{"compound": "monoclinic Ag2HgSnTe3S(11-1) surface", "space_group": "Cm", "system": "Ag-terminated, with Te beneath, from the bulk band edges", "method": "r2SCAN+rVV10", "E_vac − E_VBM [eV]": 5.27}
{"compound": "Cu3In3SiSe8", "space_group": "P-4", "system": "(110) surface, ending in 2 Se over CuInSi, from the bulk band edges", "method": "hybrid DFT (HSE06)", "E_vac − E_VBM [eV]": 5.83}
{"compound": "tetragonal Be2GeSiAs4(110) surface", "space_group": "I-4", "system": "BeGeAs2-terminated, with As beneath, from the bulk band edges", "method": "DFT (r2SCAN)", "E_vac − E_VBM [eV]": 5.25}
{"compound": "Pb7SnTe8", "space_group": "Fm-3m", "system": "(311) surface, ending in half a plane of Pb over half a plane of Te, PbSn (out of Pb3Sn) and 4 Te, from the bulk band edges", "method": "hybrid DFT (HSE06)", "E_vac − E_VBM [eV]": 4.16}
{"compound": "hexagonal Eu4OBr6(11-20) surface", "space_group": "P63mc", "system": "terminated by Br (out of EuBr2), with EuBr (out of EuBr2) and Eu2OBr2 beneath, from the bulk band edges", "method": "hybrid DFT (HSE06)", "E_vac − E_VBM [eV]": 5.04}
{"compound": "monoclinic ThTi2O6(110) surface", "space_group": "C2/c", "system": "O-terminated, with O and Ti beneath, from the bulk band edges", "method": "DFT (r2SCAN)", "E_vac − E_VBM [eV]": 7.87}
{"compound": "trigonal LaTiSbO6(2-1-12) surface", "space_group": "P312", "system": "O-terminated, with 2 O beneath, from the bulk band edges", "method": "DFT (r2SCAN)", "E_vac − E_VBM [eV]": 7.59}
{"compound": "orthorhombic CuHg2AlTe4(110) surface", "space_group": "Pmn21", "system": "CuTe-terminated, with HgTe beneath, from the bulk band edges", "method": "hybrid DFT (HSE06)", "E_vac − E_VBM [eV]": 5.21}
{"compound": "trigonal AgC2N3(11-20) surface", "space_group": "P3121", "system": "N-terminated, with 2 C, 2 N, N, 2 Ag (out of Ag3C2N4) and 2 C beneath, from the bulk band edges", "method": "hybrid DFT (HSE06)", "E_vac − E_VBM [eV]": 7.41}
{"compound": "Tl2CdSnTe4", "space_group": "I-42m", "system": "(100) surface, ending in 2 Te over Tl2CdSn, from the bulk band edges", "method": "r2SCAN+rVV10", "E_vac − E_VBM [eV]": 5.33}
{"compound": "tetragonal SrZrO3", "space_group": "I4/mcm", "system": "(101) surface, ending in half a plane of SrO over O, from the bulk band edges", "method": "hybrid DFT (HSE06)", "E_vac − E_VBM [eV]": 7.26}
{"compound": "trigonal ZrMo2O8(0001) surface", "space_group": "P-3m1", "system": "O-terminated, with Mo beneath, from the bulk band edges", "method": "r2SCAN+rVV10", "E_vac − E_VBM [eV]": 9.15}
{"compound": "tetragonal AlZrSbO6(110) surface", "space_group": "P42nm", "system": "terminated by 2 O, with O beneath, from the bulk band edges", "method": "hybrid DFT (HSE06)", "E_vac − E_VBM [eV]": 8.77}
{"compound": "monoclinic C4H6ClCuN10(010) surface", "space_group": "P2/c", "system": "Cl-terminated, with a half layer of H and 2 C beneath, from the bulk band edges", "method": "hybrid DFT (HSE06)", "E_vac − E_VBM [eV]": 6.73}
{"compound": "orthorhombic CaSn2O3(010) surface", "space_group": "Pnma", "system": "Sn-terminated, with O beneath, from the bulk band edges", "method": "hybrid DFT (HSE06)", "E_vac − E_VBM [eV]": 5.15}
{"compound": "orthorhombic Ca2GeO4(110) surface", "space_group": "Pnma", "system": "GeO-terminated, with 2 O and O beneath, from the bulk band edges", "method": "hybrid DFT (HSE06)", "E_vac − E_VBM [eV]": 7.44}
{"compound": "La2(HPO3)3·H2O", "space_group": "C2/c", "system": "(001) surface, ending in H over O, from the bulk band edges", "method": "hybrid DFT (HSE06)", "E_vac − E_VBM [eV]": 8.25}
{"compound": "orthorhombic SrCaZnSbAs(010) surface", "space_group": "Cmc21", "system": "Sr-terminated, with As beneath, from the bulk band edges", "method": "r2SCAN+rVV10", "E_vac − E_VBM [eV]": 2.37}
{"compound": "tetragonal Cd4BeTe5(210) surface", "space_group": "I-4", "system": "Te-terminated, with Cd4BeTe3 beneath, from the bulk band edges", "method": "hybrid DFT (HSE06)", "E_vac − E_VBM [eV]": 5.73}
{"compound": "CaAl12O19", "space_group": "P63mc", "system": "(10-10) surface, ending in Ca (out of CaAl6O2) over O, half a plane of O, Al6O2 (out of CaAl6O2) and 2 O, from the bulk band edges", "method": "hybrid DFT (HSE06)", "E_vac − E_VBM [eV]": 7.19}
{"compound": "NaInW2O8", "space_group": "P2/c", "system": "(110) surface, ending in half a plane of O over half a plane of O, WO, In, half a plane of O and 2 O, from the bulk band edges", "method": "hybrid DFT (HSE06)", "E_vac − E_VBM [eV]": 8.98}
{"compound": "triclinic V2P4S13(011) surface", "space_group": "P-1", "system": "terminated by 2 S, with 2 S and S beneath, from the bulk band edges", "method": "hybrid DFT (HSE06)", "E_vac − E_VBM [eV]": 6.90}
{"compound": "rhombohedral LiSbF6(0001) surface", "space_group": "R-3", "system": "terminated by a half layer of Li, with 3 F beneath, from the bulk band edges", "method": "DFT (r2SCAN)", "E_vac − E_VBM [eV]": 9.88}
{"compound": "orthorhombic CdBeS2(010) surface", "space_group": "Pmc21", "system": "S-terminated, with Be beneath, from the bulk band edges", "method": "hybrid DFT (HSE06)", "E_vac − E_VBM [eV]": 6.93}